| Compound | Space group | Case | measured | Functional | Result |
|---|---|---|---|---|---|
| Mg2InSbO6 | R3 | +2% uniaxial strain along [0001] | - | LAK | strong-absorption edge at α = 10 × 10⁴ cm⁻¹ 4.252 eV; reflectivity at 589 nm 9.684 %; refractive index at 589 nm 1.904; optical constant k at λ = 589 nm 0.000; refractive index at 193 nm 2.052; optical constant k at λ = 193 nm 0.485 |
| 2H delafossite YCuO2 | - | -4.5% biaxial strain in the (0001) plane, other dimensions held | - | r2SCAN meta-GGA | strong-absorption edge at α = 10 × 10⁴ cm⁻¹ 3.163 eV; reflectivity at 589 nm 16.36 %; refractive index at 589 nm 2.358; optical constant k at λ = 589 nm 0.000; refractive index at 193 nm 2.072; optical constant k at λ = 193 nm 0.471 |
| Ba2Sc2O5 | Pbam | at 6 GPa | - | r2SCAN meta-GGA | strong-absorption edge at α = 10 × 10⁴ cm⁻¹ 4.822 eV; reflectivity at 589 nm 12.92 %; refractive index at 589 nm 2.122; optical constant k at λ = 589 nm 0.000; refractive index at 193 nm 2.581; optical constant k at λ = 193 nm 1.121 |
| anorpiment (As2S3) | - | at 2 GPa | As2S3 (amorphous) at ambient pressure: refractive index = 2.4 (fiber glass) | r2SCAN meta-GGA | strong-absorption edge at α = 10 × 10⁴ cm⁻¹ 2.636 eV; reflectivity at 589 nm 28.40 %; refractive index at 589 nm 3.281; optical constant k at λ = 589 nm 0.026; refractive index at 193 nm 1.925; optical constant k at λ = 193 nm 2.088 |
| SrGa2PtO6 | R-3 | - | - | LAK | strong-absorption edge at α = 10 × 10⁴ cm⁻¹ 4.633 eV; reflectivity at 589 nm 12.50 %; refractive index at 589 nm 2.094; optical constant k at λ = 589 nm 0.000; refractive index at 193 nm 1.674; optical constant k at λ = 193 nm 1.951 |
| Al3B3N3SbP2 | P31m | -0.75% biaxial strain in the (0001) plane | - | HSE06 hybrid DFT | strong-absorption edge at α = 10 × 10⁴ cm⁻¹ 3.354 eV; reflectivity at 589 nm 22.77 %; refractive index at 589 nm 2.825; optical constant k at λ = 589 nm 0.053; refractive index at 193 nm 2.471; optical constant k at λ = 193 nm 1.651 |
| AgGaTe2 | P-4m2 | - | AgGaTe2 (chalcopyrite, I-42d): refractive index = 3.3 | mBJ | strong-absorption edge at α = 10 × 10⁴ cm⁻¹ 1.876 eV; reflectivity at 589 nm 27.07 %; refractive index at 589 nm 3.002; optical constant k at λ = 589 nm 0.670; refractive index at 193 nm 1.640; optical constant k at λ = 193 nm 2.225 |
| GeO2 | Pbca | - | GeO2 (amorphous): refractive index = 1.607 (at 589 nm) | DFT (PBEsol) | strong-absorption edge at α = 10 × 10⁴ cm⁻¹ 4.318 eV; reflectivity at 589 nm 13.73 %; refractive index at 589 nm 2.178; optical constant k at λ = 589 nm 0.004; refractive index at 193 nm 2.388; optical constant k at λ = 193 nm 0.610 |
| YBiCu2Te4 | P2/m | - | - | DFT (PBEsol) | strong-absorption edge at α = 10 × 10⁴ cm⁻¹ 1.562 eV; reflectivity at 589 nm 53.33 %; refractive index at 589 nm 5.552; optical constant k at λ = 589 nm 2.157; refractive index at 193 nm 1.302; optical constant k at λ = 193 nm 1.997 |
| LiAgCrO4 | I-4 | - | - | SG4 | strong-absorption edge at α = 10 × 10⁴ cm⁻¹ 1.846 eV; reflectivity at 589 nm 30.01 %; refractive index at 589 nm 2.998; optical constant k at λ = 589 nm 1.073; refractive index at 193 nm 1.734; optical constant k at λ = 193 nm 1.010 |
| Mg2Pb5S5Se2 | Cm | on the lattice of Mg2Cd5S5Se2 | - | DFT (PBEsol) | strong-absorption edge at α = 10 × 10⁴ cm⁻¹ 1.750 eV; reflectivity at 589 nm 46.27 %; refractive index at 589 nm 4.943; optical constant k at λ = 589 nm 1.217; refractive index at 193 nm 1.361; optical constant k at λ = 193 nm 1.676 |
| BiAlF6 | R-3 | - | - | r2SCAN meta-GGA | strong-absorption edge at α = 10 × 10⁴ cm⁻¹ 6.342 eV; reflectivity at 589 nm 5.308 %; refractive index at 589 nm 1.599; optical constant k at λ = 589 nm 0.000; refractive index at 193 nm 2.466 |